With HSE06, we obtain for MgPb2Se3 (10-10) (P-3m1) (d_slab = 3.6 Å) a γ_surf of 0.4 J/m^2.